First-principles data

6H-CaAlSi (P63/mmc); r²SCAN; ε2^inter(0.5 eV): 34; ε2^inter(0.75 eV): 12; ε2^inter(1 eV): 8.9; ε2^inter(1.25 eV): 13; ε2^inter(1.5 eV): 10; ε2^inter(2 eV): 8.9
Cr3Ni5 (Cmmm); r²SCAN; ε2^inter(3 eV): 22; ε2^inter(5 eV): 7.1
Ta5W4 (I4/mmm); r²SCAN; ε2^inter(0.5 eV): 67; ε2^inter(0.75 eV): 51; ε2^inter(1 eV): 33; ε2^inter(1.25 eV): 26; ε2^inter(1.5 eV): 19; ε2^inter(2 eV): 20
Sc3Zn2Ga (P-3m1); r²SCAN; ε2^inter(3 eV): 13; ε2^inter(5 eV): 7.5
SrAgSi3 (I4mm); r²SCAN; ε2^inter(3 eV): 17; ε2^inter(5 eV): 7.0
V5Cr4Rh (P4/mmm); r²SCAN; ε2^inter(0.5 eV): 77; ε2^inter(0.75 eV): 43; ε2^inter(1 eV): 33; ε2^inter(1.25 eV): 29; ε2^inter(1.5 eV): 26; ε2^inter(2 eV): 28
LaAgGa (C2/m); r²SCAN; ε2^inter(3 eV): 7.9; ε2^inter(5 eV): 6.7
VCrRuGa (F-43m); r²SCAN; ε2^inter(0.5 eV): 34; ε2^inter(0.75 eV): 18; ε2^inter(1 eV): 14; ε2^inter(1.25 eV): 12; ε2^inter(1.5 eV): 22; ε2^inter(2 eV): 22
SrLa8Co2 (C2/m); r²SCAN; ε2^inter(0.5 eV): 71; ε2^inter(0.75 eV): 51; ε2^inter(1 eV): 43; ε2^inter(1.25 eV): 36; ε2^inter(1.5 eV): 29; ε2^inter(2 eV): 23
Sc5Au2Sb (I4/mcm); r²SCAN; ε2^inter(3 eV): 11; ε2^inter(5 eV): 6.5
Y2TaPt4Si3 (P-4m2); r²SCAN; ε2^inter(3 eV): 14; ε2^inter(5 eV): 9.3
Sr2Pd3AuAs4 (P-4m2); r²SCAN; ε2^inter(0.5 eV): 55; ε2^inter(0.75 eV): 50; ε2^inter(1 eV): 42; ε2^inter(1.25 eV): 26; ε2^inter(1.5 eV): 17; ε2^inter(2 eV): 8.2
MnFeIr6 (P4/mmm); r²SCAN; ε2^inter(3 eV): 20; ε2^inter(5 eV): 7.4
Y2Cu3Ga5 (P-4m2); r²SCAN; ε2^inter(0.5 eV): 57; ε2^inter(0.75 eV): 35; ε2^inter(1 eV): 22; ε2^inter(1.25 eV): 16; ε2^inter(1.5 eV): 15; ε2^inter(2 eV): 16
Cu2Zn (Cmmm); r²SCAN; ε2^inter(3 eV): 9.6; ε2^inter(5 eV): 5.6
TaV2Al4 (I4/mmm); r²SCAN; ε2^inter(0.5 eV): 16; ε2^inter(0.75 eV): 25; ε2^inter(1 eV): 26; ε2^inter(1.25 eV): 27; ε2^inter(1.5 eV): 22; ε2^inter(2 eV): 22